{"formula": "Cd2NH", "sg": "R-3m", "xc": "PET-OMAD-S (machine-learned potential)", "lowest zone-center optical phonon frequency (negative if imaginary) [cm-1]": -399.4}